Simulation summary

[r²SCAN] La substitution for Hf at the (011) twin boundary in m-HfO2, substituting on the most open Hf site, charge -1, one solute atom per 1.13 nm² (remark: not checked against measurements; no finite-size charge correction; the two grains differ in potential): bulk-to-segregation-site energy difference for the solute, substitutional in bulk HfO2 as reference (negative = exothermic segregation) = -1.45 eV
[PBE0-D3(BJ)//ωB97X-D3(BJ)] reactant complex of the gas-phase oxygen transfer CuI + N2O → CuOI + N2, multiplicity: singlet (remark: not checked against measurements): H − H(separated reactants) at 298 K = -84.7 kJ/mol
[r²SCAN on r²SCAN+rVV10 geometries] ZrO2(-111) (monoclinic, hydroxylated, bridging OH at 4.5 nm⁻²), C atom (bonded to 3 H and C) of intact adsorbed butanal, surface concentration Γ = 0.75 nm⁻² (remark: a bond of the surface opens): atoms-in-molecules (AIM) charge on C in the ground state = 0.00 e, Bader charge of C with the core hole (hole charge included) = -1.10 e, screening electrons gained by the adsorbate with the core hole (Bader count, which overstates charge transfer) = 0.09
[HSE06 on r²SCAN geometries] amorphous multicomponent oxide with In, Ga and Zn cations in a mole ratio of 3:1:1, In atom (bonded to 6 O; 3.85 Å from the defect) at interstitial H (charge +1; as a hydroxyl; nearest metals Ga at 2.4 Å, In at 2.6 Å, In at 2.7 Å, Zn at 2.8 Å and In at 3.0 Å) (remark: such values missed their lab check, which had only other elements; a learned potential made the glass): quadrupole coupling constant C_Q of ¹¹⁵In = 281 MHz